Simulation summary

Q: What does hybrid DFT (HSE06) give for a substitutional aluminum dopant adjacent to a fluorine interstitial defect (Al_{Ge}–F_{i}) in germanium (most stable geometry for each charge state) (remark: it may have changed its form)?
A: The formation energy shift for q = 0 under -2% in-plane biaxial strain on (001), energetically preferred orientation is 210 meV.

Task: estimate the hybrid DFT (HSE06) result for Ga on Si's site next to a vacancy of Si in diamond cubic Si [Fd-3m] (in its lowest form at each charge) (remark: the spin is unsure; it may have changed its form).
Answer: change in defect formation energy at -2% biaxial strain in the (001) plane, most favorable orientation, charge state -1, Fermi level at the VBM -390 meV